Calculated properties

Compound	Space group	Method	Result
KTi2Br7	P21/m	r2SCAN+U+rVV10	mean atoms-in-molecules (AIM) charge on K 0.90 e; mean atoms-in-molecules (AIM) charge on Ti 1.78 e; mean atoms-in-molecules (AIM) charge on Br -0.64 e
Ba12InSi5	Immm	r2SCAN	mean atoms-in-molecules (AIM) charge on Ba 0.97 e; mean atoms-in-molecules (AIM) charge on In -2.08 e; mean atoms-in-molecules (AIM) charge on Si -1.73 e
Sr3Pd3In	Cmcm	r2SCAN	mean atoms-in-molecules (AIM) charge on Sr 1.30 e; mean atoms-in-molecules (AIM) charge on Pd -1.23 e; mean atoms-in-molecules (AIM) charge on In -0.21 e
K12O3SI4	Im-3m	r2SCAN+rVV10	mean atoms-in-molecules (AIM) charge on K 0.79 e; mean atoms-in-molecules (AIM) charge on O -1.53 e; mean atoms-in-molecules (AIM) charge on S -1.52 e; mean atoms-in-molecules (AIM) charge on I -0.84 e
PaCo3P	I4mm	r2SCAN	mean atoms-in-molecules (AIM) charge on Pa 1.68 e; mean atoms-in-molecules (AIM) charge on Co -0.32 e; mean atoms-in-molecules (AIM) charge on P -0.73 e
KSbCl6	C2/c	r2SCAN+rVV10	mean atoms-in-molecules (AIM) charge on K 0.87 e; mean atoms-in-molecules (AIM) charge on Sb 2.36 e; mean atoms-in-molecules (AIM) charge on Cl -0.54 e
Sr2CaTeO6	Fm-3m	r2SCAN	mean atoms-in-molecules (AIM) charge on Sr 1.66 e; mean atoms-in-molecules (AIM) charge on Ca 1.57 e; mean atoms-in-molecules (AIM) charge on Te 3.48 e; mean atoms-in-molecules (AIM) charge on O -1.39 e
Zr2TcTl	P4/mmm	r2SCAN	mean atoms-in-molecules (AIM) charge on Zr 1.27 e; mean atoms-in-molecules (AIM) charge on Tc -1.54 e; mean atoms-in-molecules (AIM) charge on Tl -1.01 e
Au4Zn3Ga	I4/mmm	r2SCAN	mean atoms-in-molecules (AIM) charge on Au -0.63 e; mean atoms-in-molecules (AIM) charge on Zn 0.63 e; mean atoms-in-molecules (AIM) charge on Ga 0.64 e
In(IO3)3	P63	r2SCAN	mean atoms-in-molecules (AIM) charge on In 2.07 e; mean atoms-in-molecules (AIM) charge on I 2.71 e; mean atoms-in-molecules (AIM) charge on O -1.13 e
PtAl8	I4/mmm	r2SCAN	mean atoms-in-molecules (AIM) charge on Pt -3.50 e; mean atoms-in-molecules (AIM) charge on Al 0.44 e
Ba2CuO3	Immm	r2SCAN	mean atoms-in-molecules (AIM) charge on Ba 1.51 e; mean atoms-in-molecules (AIM) charge on Cu 0.92 e; mean atoms-in-molecules (AIM) charge on O -1.31 e
Ba12Rh2Ag5	C2/m	r2SCAN	mean atoms-in-molecules (AIM) charge on Ba 0.96 e; mean atoms-in-molecules (AIM) charge on Rh -1.80 e; mean atoms-in-molecules (AIM) charge on Ag -1.58 e
Hf3ZrCo	Cmmm	r2SCAN	mean atoms-in-molecules (AIM) charge on Hf 0.49 e; mean atoms-in-molecules (AIM) charge on Zr 0.62 e; mean atoms-in-molecules (AIM) charge on Co -2.09 e
HoSCl	Pmmn	r2SCAN+rVV10	mean atoms-in-molecules (AIM) charge on Ho 2.03 e; mean atoms-in-molecules (AIM) charge on S -1.31 e; mean atoms-in-molecules (AIM) charge on Cl -0.73 e
Sc8NiCu2	C2/m	r2SCAN	mean atoms-in-molecules (AIM) charge on Sc 1.16 e; mean atoms-in-molecules (AIM) charge on Ni -3.36 e; mean atoms-in-molecules (AIM) charge on Cu -2.96 e
PuICl	P3m1	r2SCAN+rVV10	mean atoms-in-molecules (AIM) charge on Pu 1.48 e; mean atoms-in-molecules (AIM) charge on I -0.67 e; mean atoms-in-molecules (AIM) charge on Cl -0.80 e
LaCu4Al	Cmmm	r2SCAN	mean atoms-in-molecules (AIM) charge on La 1.43 e; mean atoms-in-molecules (AIM) charge on Cu -0.62 e; mean atoms-in-molecules (AIM) charge on Al 1.04 e
Cs3InI4	Cmmm	r2SCAN+rVV10	mean atoms-in-molecules (AIM) charge on Cs 0.81 e; mean atoms-in-molecules (AIM) charge on In 0.66 e; mean atoms-in-molecules (AIM) charge on I -0.77 e
SrRhGa	Pnma	r2SCAN	mean atoms-in-molecules (AIM) charge on Sr 1.29 e; mean atoms-in-molecules (AIM) charge on Rh -1.18 e; mean atoms-in-molecules (AIM) charge on Ga -0.11 e
Hf2NbMn8Al	P3m1	r2SCAN	mean atoms-in-molecules (AIM) charge on Hf 1.25 e; mean atoms-in-molecules (AIM) charge on Nb 0.52 e; mean atoms-in-molecules (AIM) charge on Mn -0.43 e; mean atoms-in-molecules (AIM) charge on Al 0.41 e
Pd3Sb2Se2	C2/m	r2SCAN	mean atoms-in-molecules (AIM) charge on Pd -0.13 e; mean atoms-in-molecules (AIM) charge on Sb 0.50 e; mean atoms-in-molecules (AIM) charge on Se -0.30 e
CuZn2SnSe4	I-42m	r2SCAN+rVV10	mean atoms-in-molecules (AIM) charge on Cu 0.42 e; mean atoms-in-molecules (AIM) charge on Zn 0.81 e; mean atoms-in-molecules (AIM) charge on Sn 1.01 e; mean atoms-in-molecules (AIM) charge on Se -0.76 e
Mn2Au3Al	Cmmm	r2SCAN	mean atoms-in-molecules (AIM) charge on Mn 0.96 e; mean atoms-in-molecules (AIM) charge on Au -1.25 e; mean atoms-in-molecules (AIM) charge on Al 1.83 e